According to DFT (r2SCAN), V3CrNa3S8 (R3m) has a mean Bader charge (Na) of 0.86 e, a mean Bader charge (Cr) of 1.39 e, a mean Bader charge (V) of 1.58 e and a mean Bader charge (S) of -1.09 e.
At the r²SCAN+rVV10 level, La6Ge2SiTe3 (C2/m) shows a mean Bader charge (La) of 1.58 e, a mean Bader charge (Ge) of -1.85 e, a mean Bader charge (Si) of -1.87 e and a mean Bader charge (Te) of -1.30 e.
At the DFT (r2SCAN) level, SnScLa2O (P4/mmm) shows a mean Bader charge (La) of 1.15 e, a mean Bader charge (Sc) of 1.16 e, a mean Bader charge (Sn) of -1.94 e and a mean Bader charge (O) of -1.51 e.
According to DFT (r2SCAN), NiZrHf2 (P4/mmm) has a mean Bader charge (Hf) of 0.54 e, a mean Bader charge (Zr) of 0.39 e and a mean Bader charge (Ni) of -1.46 e.
According to DFT (r2SCAN), ZnCuTi4N2 (P-6m2) has a mean Bader charge (Ti) of 1.45 e, a mean Bader charge (Cu) of -1.05 e, a mean Bader charge (Zn) of -0.94 e and a mean Bader charge (N) of -1.90 e.
At the DFT (r2SCAN) level, AgLa2 (I4/mcm) shows a mean Bader charge (La) of 0.54 e and a mean Bader charge (Ag) of -1.08 e.
At the DFT (r2SCAN) level, PtBi3O7 (C222_1) shows a mean Bader charge (Bi) of 2.03 e, a mean Bader charge (Pt) of 1.72 e and a mean Bader charge (O) of -1.11 e.
At the DFT (r2SCAN) level, Zr5Ge2As2 (Cmce) shows a mean Bader charge (Zr) of 1.35 e, a mean Bader charge (Ge) of -1.63 e and a mean Bader charge (As) of -1.74 e.